{"compound": "C18H15IF3NO", "space_group": "P1", "method": "DD-RSH-CAM", "theoretical energy gap [eV]": 6.17}
{"compound": "Cd4Hg2SeTe5", "space_group": "Cm", "system": "at 2 GPa", "method": "HSE06", "theoretical energy gap [eV]": 0.96}
{"compound": "CuF6Y", "space_group": "R-3", "method": "PBEsol+U", "theoretical energy gap [eV]": 1.63}
{"compound": "KPZn", "space_group": "P-6m2", "method": "PBEsol", "theoretical energy gap [eV]": 0.83}
{"compound": "O8Ti3Zr", "space_group": "Pm", "system": "[010] axis strained uniaxially by -2.4%", "method": "DD-RSH-CAM", "theoretical energy gap [eV]": 5.33}
{"compound": "MoO2 (molybdenum dioxide)", "space_group": "Pbcn", "method": "HSE06", "theoretical energy gap [eV]": 0.00}
{"compound": "Au2CdS4Si", "space_group": "I-42m", "method": "MN15-L", "theoretical energy gap [eV]": 0.91}
{"compound": "In3La2S6Y", "space_group": "C2/m", "method": "HSE06", "theoretical energy gap [eV]": 1.91}